rock-salt lithium chloride, (0 0 1) facet, 7.7 Å thin film
functional: GGA-PBE
valence band maximum below the vacuum level: 7.04 eV

magnesium silicon nitride (P3m1), (112̄0) facet, 9.3 Å thin film
functional: PBE0@PBE
valence band maximum below the vacuum level: 6.03 eV

orthorhombic silver indium sulfide, (1 1 0) facet, 10.6 Å thin film
functional: PW91
valence band maximum below the vacuum level: 5.86 eV

ScGeBiTe₄ (R3m), 2D form, 1 monolayer
functional: HSE06 hybrid DFT
remark: doubtful
valence band maximum below the vacuum level: 6.07 eV

thenardite (sodium sulfate) (Fddd), (0 1 0) facet, 4.8 Å thin film
functional: WC
valence band maximum below the vacuum level: 6.12 eV

In₃PAsSb (Imm2), (0 1 0) facet, 4.4 Å thin film
functional: GGA-PBEsol
valence band maximum below the vacuum level: 4.81 eV

3R-MoSSe, 2D form, 2L
functional: PBE+D3(BJ)
remark: doubtful
valence band maximum below the vacuum level: 5.78 eV

GeBi₂Te₄ (R3̄m), 2D form, 2L
functional: HSE06 hybrid DFT
valence band maximum below the vacuum level: 5.11 eV

tungsten ditelluride, 2D form
functional: GGA-PBE
valence band maximum below the vacuum level: 4.68 eV

ordered InAs₀.₈Sb₀.₂ (I4̄m2), (1 0 0) facet, 8.8 Å thin film
functional: GGA-PBEsol
valence band maximum below the vacuum level: 4.73 eV

Ga₂AlIn₃P₃As₃ (P31m), (101̄0) facet, 12.3 Å thin film
functional: HSE06@PBE
valence band maximum below the vacuum level: 5.31 eV

In5PAs4 (R3m), (11-20) surface, 4.3 Å film
functional: GGA-PBEsol
valence band maximum below the vacuum level: 5.15 eV

Cd₃SeTe₂ (Imm2), (0 1 0) facet, 20.2 Å thin film
functional: HSE06@PBE
valence band maximum below the vacuum level: 5.73 eV

Bi₂SSe₂ (R3̄m), 2D form, 1 monolayer
functional: PBE+D3(BJ)
valence band maximum below the vacuum level: 5.94 eV

monoclinic hafnium oxide (P2₁/c), (0 0 1) facet, 7.8 Å thin film
functional: PW91
valence band maximum below the vacuum level: 7.05 eV

sodium sulfide, slab cut parallel to the (111) plane, thickness of about 11 Å, with substitution of the outermost Na by Li
functional: BLYP
valence band maximum below the vacuum level: 4.70 eV

tetragonal platinum(II) sulfide, (1 0 1) facet, 9.0 Å thin film
functional: GGA-PBEsol
valence band maximum below the vacuum level: 5.42 eV

BiSbSe₂Te (R3m), 2D form, 2L
functional: optB88-vdW
remark: doubtful
valence band maximum below the vacuum level: 5.78 eV

ordered Ga₀.₅Al₀.₅As (Pmc2₁), (0 1 0) facet, 6.9 Å thin film
functional: PBE0@PBE
valence band maximum below the vacuum level: 5.89 eV

ordered Sn₀.₅Ge₀.₅O₂ (I4₁md), (1 1 0) facet, 4.6 Å thin film
functional: GGA-PBE
valence band maximum below the vacuum level: 8.21 eV

niobium pentoxide (Pmmn), (0 1 0) facet, 6.4 Å thin film
functional: GGA-PBEsol
valence band maximum below the vacuum level: 5.80 eV
lab value: Nb2O5 (phase not stated): ionisation energy = 7.79 eV

indium antimonide, slab cut parallel to the (110) plane, around 9 Å in thickness
functional: r2SCAN+rVV10
valence band maximum below the vacuum level: 4.76 eV

alpha-SnO (P4/nmm), sheet, 4 layers
functional: r2SCAN meta-GGA
valence band maximum below the vacuum level: 4.33 eV
lab value: SnO (P4/nmm): ionisation energy = 4.65 eV (film, p-type, measured in air, photoelectron spectroscopy in air)

ZrHfSr₂O₆ (I4/m), (1 0 0) facet, 11.5 Å thin film
functional: PW91
valence band maximum below the vacuum level: 5.68 eV